With PBEsol on r²SCAN+rVV10 geometries, we obtain for a free-standing (101) film of 6 cation layers cut from tetragonal (P42/nmc) ZrO2 (indexed on a 3.6 × 3.6 × 5.2 Å cell, bare, doped with 2 Lu for Zr and 1 O vacancy per 45 Å² cell, dopants in the second cation layer) (remark: not checked against measurements) a solution energy (taking up bixbyite Lu2O3 and giving off monoclinic ZrO2) of -0.467 eV per Lu and a change on doping in the vacuum-level step (face near the dopants minus far face) of -0.89 eV.
With one-shot HSE06 on r²SCAN+rVV10 orbitals and geometries, we obtain for an unsupported (001) nanosheet comprising 6 cationic layers of m-Hf0.5Zr0.5O2 (P21/c) (Hf/Zr alternating planes, 2×1 cell, bare surfaces, 2 Lu_Hf and 1 V_O per 53 Å² cell, dopants in the surface cation layer of the face whose vacuum level was lower before doping) (remark: not checked against measurements) a solution energy (taking up bixbyite Lu2O3 and giving off monoclinic HfO2) of 0.053 eV per Lu.